DFT results

added argon atom in amorphous Ru50Ta50, in one cell, at the highest saddle of the easiest endless path, with nearby atoms Ru 2.32, Ta 2.34, Ru 2.39, Ta 2.70 Å away, without zero-point energy | r2SCAN meta-GGA (remark: not checked against measurements; for H in metallic glasses such barriers are mostly above the measured ones; a learned potential made the glass) | activation energy of permeation (per atom, from Ar gas): 9.00 eV
an extra C atom in amorphous MoN, in one cell, at the highest saddle of the easiest endless path, with nearby atoms N 1.95, N 1.97, Mo 2.01, Mo 2.10, Mo 2.15 Å away, without zero-point energy | r2SCAN meta-GGA (remark: not checked against measurements; for H in metallic glasses such barriers are mostly above the measured ones; a learned potential made the glass) | activation energy of permeation (per atom, from diamond): 3.46 eV
added fluorine atom in amorphous Ta36Si14N50, in one cell, at the highest saddle of the easiest endless path, with nearby atoms Si 2.05, Ta 2.23, Ta 2.23, N 2.27, Ta 2.57 Å away, without zero-point energy | r2SCAN meta-GGA (remark: not checked against measurements; a cell of the glass isn't fully settled; the settled glass's own saddles weren't calculated, which makes the barrier unsure; for H in metallic glasses such barriers are mostly above the measured ones; a learned potential made the glass) | activation energy of permeation (per atom, from F2 gas): -1.26 eV
an extra He atom in amorphous Ti35Al15N50, mean over cells, without zero-point energy | RPBE on rescaled r2SCAN geometries (remark: not checked against measurements; leaves out a cell with no converged saddle; for H in metallic glasses such barriers are mostly above the measured ones; a learned potential made the glass) | activation energy of permeation (per atom, from He gas): 2.84 eV
added nitrogen atom in amorphous Al60Ti40, in one cell, at the highest saddle of the easiest endless path, with nearby atoms Al 1.86, Al 1.92, Ti 1.97, Ti 2.00, Ti 2.49 Å away, without zero-point energy | RPBE on rescaled r2SCAN geometries (remark: not checked against measurements; for H in metallic glasses such barriers are mostly above the measured ones; a learned potential made the glass) | activation energy of permeation (per atom, from N2 gas): -0.48 eV | activation energy of diffusion: 1.89 eV
added carbon atom in amorphous Ti47N33O20, in one cell, at the highest saddle of the easiest endless path, with nearby atoms N 1.83, Ti 1.95, Ti 1.96, Ti 2.11, Ti 2.13 Å away, without zero-point energy | r2SCAN meta-GGA (remark: not checked against measurements; an unconverged hop may be higher; the chain of hops may not join up in DFT; for H in metallic glasses such barriers are mostly above the measured ones; a learned potential made the glass) | activation energy of permeation (per atom, from diamond): 3.26 eV
added fluorine atom in amorphous Ru70Ta30, in one cell, at the highest saddle of the easiest endless path, with nearby atoms Ru 2.06, Ta 2.07, Ru 2.17, Ta 2.61 Å away, without zero-point energy | RPBE on rescaled r2SCAN geometries (remark: not checked against measurements; an unconverged hop may be higher; for H in metallic glasses such barriers are mostly above the measured ones; a learned potential made the glass) | activation energy of permeation (per atom, from F2 gas): 0.16 eV | activation energy of diffusion: 1.66 eV
added carbon atom in amorphous Ta50C25N25, one amorphous cell, bottleneck saddle of the minimum-barrier percolation path, C 1.48 Å, Ta 2.05 Å, Ta 2.08 Å, Ta 2.15 Å nearby, zero-point energy excluded | PBEsol on rescaled r2SCAN geometries (remark: not checked against measurements; one hop may have a higher saddle; exchange with the host's own atoms wasn't searched, and may be easier; for H in metallic glasses such barriers are mostly above the measured ones; a learned potential made the glass) | activation energy of permeation (per atom, from diamond): 2.79 eV | activation energy of diffusion: 3.23 eV